{"formula": "Fe₃CoNi", "sg": "P4mm, no. 99", "case": "(110) face, film 5.2 angstroms in thickness", "xc": "GGA-PBEsol", "density of states within about 0.2 eV of the Fermi energy [states/eV per atom]": 1.109, "spin polarisation of the electronic states near the Fermi level [%]": -59.18, "maximum atom-resolved spin moment [μ_B]": 2.953}
{"formula": "VMoTaO₆", "sg": "P-42₁m, no. 113", "case": "(001) face, film 17.1 angstroms in thickness", "xc": "r²SCAN", "density of states within about 0.2 eV of the Fermi energy [states/eV per atom]": 0.265}
{"formula": "Hf₄InSn", "sg": "P4/mcc, no. 124", "case": "(101) face, film 6.5 angstroms in thickness", "xc": "HSEsol", "density of states within about 0.2 eV of the Fermi energy [states/eV per atom]": 0.656}
{"formula": "Zr4TiC5", "sg": "I4/mmm", "xc": "GGA-PBEsol", "density of states within about 0.2 eV of the Fermi energy [states/eV per atom]": 0.148}